DFT results

At the r2SCANh level, tetragonal Na$_2$Cd$_4$S$_5$ (sodium cadmium sulfide) (I$\bar{4}$, #82) shows a computed bandgap of 2.42 eV. At the r2SCANh level, monoclinic CsBiO$_2$ (cesium bismuth oxide) (C2/c, #15) shows an E$_{form}$ of -1.43 eV per atom. At the optB86b-vdW level, gamma-palladous chloride shows a density of 4.47 g/cm³ and a signed distance to the hull of all other phases (positive above) of -91 meV/atom. Measurements on PdCl2 (phase not stated) find a density of 4.08 g/cm³ (291 K). According to GGA-PBE, Sr2MgBi2 (Ibam) has a density of 5.65 g/cm³ and a cohesive energy per atom of 2.72 eV per atom. According to r2SCAN+U, orthorhombic Cr$_2$NbVO$_8$ (chromium niobium vanadium oxide) (Imm2, #44) has a magnetic moment of 0.50 μB/atom. At the GGA-PBE level, cubic LaB$_3$C$_3$ (Pm$\bar{3}$n, #223) shows a density of 5.83 g/cm³, a signed distance to the hull of all other phases (positive above) of 285 meV/atom and a cohesive energy per atom of 6.74 eV per atom. According to PBEsol+DMFT at 600 K, S4TcY2 (Cmc21) (double counting: following, kelvin: 600) has a magnetic-ion contribution to the states at the poorer edge of that gap of 0.0 %. At the r²SCAN level, orthorhombic K$_3$InAs$_2$ (potassium indium arsenide) (Ibam, #72) shows a magnetic moment of 0.00 μB/atom. At the r2SCAN+rVV10 level, orthorhombic PbSnO$_2$ (lead tin oxide) (Pmma, #51) shows a computed bandgap of 0.58 eV. At the r²SCAN level, YNi3Sn2 (P6/mmm) shows a density of 7.96 g/cm³, a signed distance to the hull of all other phases (positive above) of 140 meV/atom, a cohesive energy per atom of 4.41 eV per atom and a DOS at the Fermi level of 0.53 per eV per atom. According to r2SCAN+U, monoclinic Mn$_2$O(PO$_4$) (C2/c, #15) has a density of 3.97 g/cm³ and a signed distance to the hull of all other phases (positive above) of 15 meV/atom. At the HSE level, tetragonal intermetallic Cs$_2$NaYBi$_2$ (P$\bar{4}$m2, #115) shows a computed bandgap of 1.56 eV.